Simulation summary

YRuSi(1 0 0) surface (P4/nmm, tetragonal), d_slab = 18.7 Å / HISS / electronic DOS in a window of about ±0.2 eV centered on the Fermi energy: 0.521 states/eV per atom
Ti3Ru (Fm-3m), Ta substituting for Ti (next to 4 Ru and 4 Ti), 1 in 24 / r2SCAN / unit-cell parameter a: 6.322 Å / doped-site bond distance d_avg, averaged over the 8 nearest neighbours: 2.739 Å / ΔV_atom/V_atom: 0.391 %
Ta2VRu5 (Pbam, orthorhombic), Va_V^{×} defect, vs. pure elements, 32 atoms/cell / BEEF-vdW (remark: doubtful: it includes the strain energy of another functional's geometry) / defect formation enthalpy ΔH_f: 3.00 eV
CuAl2-type FeGe2, Sb_Ge defect, on 1 of 16 sublattice sites / LDA (remark: doubtful: it includes the strain energy of another functional's geometry) / ΔE_sub: 0.79 eV